Simulation summary

compound	theory	remark	result
scheelite calcium tungstate (001) on top of tetragonal zinc diphosphide (001)	r2SCAN+rVV10 with HSE06 band edges	-	valence offset (film less substrate) -3.85 eV; conduction offset (film less substrate) -0.399 eV
rhombohedral aluminum fluoride (01-12) on top of silica(001) [P4<sub>1</sub>2<sub>1</sub>2]	r2SCAN+rVV10 with HSE06 band edges	-	valence offset (film less substrate) -1.87 eV; conduction offset (film less substrate) 1.32 eV
orthorhombic barium metasilicate (001) on top of double perovskite tricalcium tungstate (001)	r2SCAN+rVV10 with HSE06 band edges	-	valence offset (film less substrate) -0.485 eV; conduction offset (film less substrate) 1.36 eV
orthorhombic antimony selenide (100) on top of orthorhombic barium titanate (010)	r2SCAN+rVV10 with HSE06 band edges	-	valence offset (film less substrate) 1.50 eV; conduction offset (film less substrate) -0.674 eV
tetragonal barium peroxide (001) on top of orthorhombic calcium zirconate (100)	r2SCAN+rVV10 with HSE06 band edges	-	valence offset (film less substrate) 0.0534 eV; conduction offset (film less substrate) -1.72 eV
orthorhombic molybdenum trioxide (100) on top of cubic cadmium sulfide (100)	r2SCAN+rVV10 with HSE06 band edges	-	valence offset (film less substrate) -1.89 eV; conduction offset (film less substrate) -0.796 eV
cubic calcium oxide (100) on top of monoclinic indium germanate (110), lattice match 2	r2SCAN+rVV10 with HSE06 band edges	-	valence offset (film less substrate) 1.19 eV; conduction offset (film less substrate) 2.63 eV
orthorhombic zinc orthostannate (001) [spinel (100)] on top of cubic lanthanum phosphide (100)	r2SCAN+rVV10 with HSE06 band edges	-	valence offset (film less substrate) -2.84 eV; conduction offset (film less substrate) -0.0999 eV
monoclinic titanium trisulfide (001) on top of cubic silicon(111)	r2SCAN+rVV10 with HSE06 band edges	-	valence offset (film less substrate) 0.292 eV
cubic potassium magnesium fluoride (100) on top of orthorhombic PbBi<sub>2</sub>S<sub>4</sub>(001)	r2SCAN+rVV10 with HSE06 band edges	-	valence offset (film less substrate) -3.55 eV; conduction offset (film less substrate) 4.96 eV
rock-salt potassium fluoride (100) on top of C-type gadolinium oxide (110)	r2SCAN+rVV10 with HSE06 band edges	4f levels left out	valence offset (film less substrate) -3.24 eV; conduction offset (film less substrate) -0.231 eV
rock-salt magnesium oxide (100) on top of hexagonal lanthanum fluoride selenide (10-10)	r2SCAN+rVV10 with HSE06 band edges	-	valence offset (film less substrate) -1.36 eV; conduction offset (film less substrate) 2.89 eV
tetragonal lanthanum oxyfluoride (100) on top of tetragonal copper indium sulfide (110)	r2SCAN+rVV10 with HSE06 band edges	-	valence offset (film less substrate) -2.58 eV; conduction offset (film less substrate) 2.62 eV
cubic rubidium fluoride (100) on top of monoclinic Bi<sub>2</sub>In<sub>4</sub>S<sub>9</sub>(101), lattice match 2	r2SCAN+rVV10 with HSE06 band edges	-	valence offset (film less substrate) -2.49 eV; conduction offset (film less substrate) 2.95 eV
zinc-blende zinc telluride (100) on top of α-SrBr<sub>2</sub>(001)	r2SCAN+rVV10 with HSE06 band edges	-	valence offset (film less substrate) 2.70 eV; conduction offset (film less substrate) -0.776 eV
Fm-3m LiBr(100) on P63mc ZnO(11-20)	r2SCAN+rVV10 with HSE06 band edges	-	valence offset (film less substrate) -0.0380 eV; conduction offset (film less substrate) 3.57 eV